Computed values

Formula & Space group & Functional & Result \\
\hline
spinel cobalt(II) chromite & - & r2SCAN & phonon mean free path at which the normalized cumulative κ_L reaches 0.5 (BTE with r2SCAN, T = 300 K) 192.0 nm; r2SCAN BTE 4ph share of heat-carrying phonon scattering at T = 300 K 4.0 % \\
Nd3AsSe2 & Immm & r²SCAN+rVV10 & formation energy -2.08 eV per atom \\